Formula, System, Method, Remark, "Difference of the Hf 4f binding energy from that of gaseous HfF4 (the solid's counted from the Fermi level, and the gas's from the vacuum level) [eV]"
monoclinic HfO2(001) between Ti3AlC(001) electrodes, Hf atom (bonded to 1 H at 2.01 Å and 5 O at 2.04 to 2.37 Å; bonded to the added H; 2.9 Å into the monoclinic HfO2(001) from the electrode's outer plane) at H on O's site (1.6 Å into the monoclinic HfO2(001) from the electrode's outer plane) in a stack, r2SCAN ΔSCF, "atoms' shifts narrowly missed their lab check; one small model of the interface; the stack's own moments are left out; a final state screened by an electron from the metal, up to 1 eV under the poorly screened one; the oxide's binding energies are probably too high", -9.01